Simulation summary

[r²SCAN+U, Reuss's bound at 300 K] Ca8PbCu7F32 (Cmmm): K_R (300 K, r2SCAN+U) = 71.1 GPa